{"compound": "YPO4·2H2O", "space_group": "C2/c", "method": "r2SCAN+rVV10", "rms atomic displacement of yttrium per Cartesian direction at 298 K [Å]": 0.077, "rms atomic displacement of hydrogen per Cartesian direction at 298 K [Å]": 0.161, "rms atomic displacement of phosphorus per Cartesian direction at 298 K [Å]": 0.075, "rms atomic displacement of oxygen per Cartesian direction at 298 K [Å]": 0.105}
{"compound": "Au2O3", "space_group": "Fdd2, No. 43", "method": "r²SCAN", "rms atomic displacement of gold per Cartesian direction at 298 K [Å]": 0.066, "rms atomic displacement of oxygen per Cartesian direction at 298 K [Å]": 0.081}